Calculated properties

Within r2SCAN meta-GGA, Li7N2H in R-3m, #166 is found to have a quadrupole resonance frequency of ⁷Li of 0.347 MHz and a quadrupole coupling of ⁷Li of 0.694 MHz.

Within HSE06 hybrid DFT, RbBiS2 in R-3m, #166 is found to have a theoretical least direct gap of 2.45 eV.

MoAsTe2 in P-3m1, #164 was studied in HSE06 with spin-orbit coupling, where its excess of the least direct gap over the band gap by HSE06 with spin-orbit coupling equals 0.30 eV and its narrowing of HSE06's band gap by spin-orbit coupling equals 0.01 eV.

In the lab, NbBr5 (phase not stated) shows a formation enthalpy of -556.84 kJ/mol, or -0.96188 eV/atom (298 K). Within r2SCAN+rVV10, NbBr5 in P-1, #2 is found to have a formation energy of -1.01 eV/atom.

YBC in Cmcm was studied in r2SCAN meta-GGA, where its formation energy equals -0.55 eV/atom.

Ir3Pt2B in R3m, #160 was studied in r2SCAN meta-GGA, where its formation energy equals 0.02 eV/atom.

Ti4Mo2HgIn in Pmmm, #47 was studied in r2SCAN meta-GGA, where its formation energy equals -0.01 eV/atom.

YbPdSn in Pnma, #62 was studied in DFT (PBEsol), where its mean linear thermal expansion at 300 K in the full quasi-harmonic approximation by PBEsol equals 13.8 10⁻⁶/K, its share of the other modes' expansion at 300 K that stiffening modes cancel, by PBEsol equals 0.0 % and its mismatch with 21 × 10⁻⁶/K of the mean linear thermal expansion at 300 K by PBEsol equals 8.2 10⁻⁶/K.

defect chalcopyrite HgGa2Te4 was studied in r2SCAN+rVV10, where its volume equals 31.8 Å³/atom.

BaPtC3 in P6/mmm, #191 was studied in r2SCAN meta-GGA, where its formation energy equals -0.38 eV/atom.

Within r2SCAN+rVV10, Ti3PtN in I4/mcm, #140 is found to have a spin polarisation of the current, negative for the minority spin of 0.0 %, a root-mean-square Fermi velocity of 2.73 10⁵ m/s, a lowest plasma frequency of any direction of 1.87 eV, a resistivity times mean free path of 24.2 10⁻¹⁶ Ω m², a resistivity times mean free path, along the best axis of 15.1 10⁻¹⁶ Ω m² and a resistivity times mean free path, along the worst axis of 34.5 10⁻¹⁶ Ω m².

Within r2SCAN meta-GGA, cubic perovskite SrTaO3 is found to have a formation energy of -3.12 eV/atom.

Within r2SCAN meta-GGA, TiC in P63/mmc, #194 is found to have a theoretical band gap of 0.00 eV.

LaSbS3 in Pna21 (temperature: 300) was studied in Boltzmann equation in PET-MAD, on a structure that the potential relaxed and DFT didn't, where its mean lattice thermal conductivity at 300 K by the Boltzmann equation in a learned potential equals 1.25 W/(m K), its lattice thermal conductivity in its best direction at 300 K by the Boltzmann equation in a learned potential equals 1.81 W/(m K), its lattice thermal conductivity in its worst direction at 300 K by the Boltzmann equation in a learned potential equals 0.90 W/(m K), its ratio of the best direction's lattice thermal conductivity to the worst's at 300 K by the Boltzmann equation in a learned potential equals 2.02, its mean lattice thermal conductivity with one isotope of each element at 300 K by the Boltzmann equation in a learned potential equals 1.25 W/(m K) and its mean width of the phonons, as a share of their frequency, at 300 K by the Boltzmann equation in a learned potential equals 3.0 %.

ordered W0.5Mo0.5Se2 in Pmm2, #25 was studied in r2SCAN+D4 with independent particles and r2SCAN+D4's gap, where its electronic permittivity by independent particles equals 11.88 and its spread of the onset of absorption between polarisations equals 0.81 eV.

SbSI in F-43m, #216 was studied in r2SCAN+rVV10, where its magnetic moment equals 0.00 μB/atom.

CdZnSi2As4 in P2221 was studied in HSE06 hybrid DFT, where its theoretical band gap equals 1.65 eV.

Within r2SCAN+rVV10, PtTe in R-3m, #166 (wavelength: 633, thickness: 10) is found to have a least plasma energy over polarisations of 5.08 eV, a ratio of the second-greatest to the greatest of the three principal plasma energies of 1, a reflectance at 633 nm of 60 %, a plasmonic quality −ε1/ε2 at 633 nm of 0.16, a lightness L* of 83 and a redness a* of -2.

Within r2SCAN+rVV10, BaPdSnBi in Cmcm, #63 is found to have a magnetic moment of 0.00 μB/atom.

MgAl3Te4I in P3m1 was studied in r2SCAN+rVV10, where its hole mass in the lightest direction equals 1.29 mₑ, its hole mass in the heaviest direction equals 5.26 mₑ, its density-of-states mass of the holes equals 3.09 mₑ, its holes' distance to the next band at their edge equals 0.00 eV, its holes' least distance to the next band, among the states near their edge equals 0.00 eV and its distance from the holes' edge to the other spin's equals 0.00 eV.

Within r2SCAN meta-GGA, Li2IBr in I-42d is found to have a volume of 28.8 Å³/atom.

Within r2SCAN+rVV10, ThBeC in Cmcm, #63 is found to have a volume of 16.6 Å³/atom.

Within r2SCAN+rVV10, Sb2O2ICl in Cm, #8 is found to have a theoretical band gap of 2.26 eV.

CaPd2As2 in I4/mmm, #139 (compare: mixture) was studied in RPBE against the same mixture, where its energy in RPBE above the mixture of its competing phases equals 8 meV per atom.